Calculated properties

Formula & Functional & Remark & Thermodynamic threshold (T = 0 K) [eV] \\
\hline
gas-phase ion-pair formation e⁻ + GaH2Me → GaH2⁺ + CH3⁻ + e⁻ & ωB97M-V//ωB97X-D3(BJ) & not checked against measurements & 10.13 \\
the gas-phase dissociative electron attachment e⁻ + SiCl4 → SiCl3 + Cl⁻ & B2GP-PLYP-D3(BJ)//ωB97X-D3(BJ) & not checked against measurements & 1.08 \\
the gas-phase dissociative ionization e⁻ + SbHBr2 → SbBr2⁺ + H + 2 e⁻ & CCSD(T)//ωB97X-D3(BJ) & not checked against measurements & 10.65 \\
gas-phase ion-pair formation e⁻ + Mo(NtBu)2(OH) → Mo(NtBu)2⁺ + OH⁻ + e⁻ & ωB97M-V//ωB97X-D3(BJ) & not checked against measurements & 9.37 \\
gas-phase SiCl3⁺ production via e⁻ + Si(GeH3)Cl3 → SiCl3⁺ + GeH3 + 2e⁻ & r2SCAN-D4//ωB97X-D3(BJ) & not checked against measurements & 10.92 \\
the gas-phase dissociative ionization e⁻ + SiCl2(NiPr2) → SiCl2⁺ + NiPr2 + 2 e⁻ & r2SCAN-D4//ωB97X-D3(BJ) & not checked against measurements & 11.55 \\
electron-attachment-induced cleavage of vapor-phase SnH3(OH) into neutral SnH2(OH) and the atomic hydrogen anion & PBE0-D3(BJ)//ωB97X-D3(BJ) & not checked against measurements & 2.43 \\
gas-phase ion-pair formation e⁻ + SiMe3(iPr) → SiMe2(iPr)⁺ + CH3⁻ + e⁻ & ωB97M-V//ωB97X-D3(BJ) & not checked against measurements & 9.92 \\
process SiHBr2(g) + e⁻ → SiBr2(g) + H⁺(g) + 2e⁻ & B2GP-PLYP-D3(BJ)//ωB97X-D3(BJ) & not checked against measurements & 15.58 \\
the gas-phase dissociative electron attachment e⁻ + IrF(NH2) → IrF⁻ + NH2 & B2GP-PLYP-D3(BJ)//ωB97X-D3(BJ) & not checked against measurements; a ground state's spin is unsure; spin-contaminated & 1.98 \\
the gas-phase dissociative electron attachment e⁻ + B(OEt) → B + OEt⁻ & r2SCAN-D4//ωB97X-D3(BJ) & not checked against measurements & 4.53 \\
gas-phase dipolar dissociation e⁻ + Co(SiCl3) → Co⁺ + SiCl3⁻ + e⁻ & B2GP-PLYP-D3(BJ)//ωB97X-D3(BJ) & not checked against measurements & 7.27 \\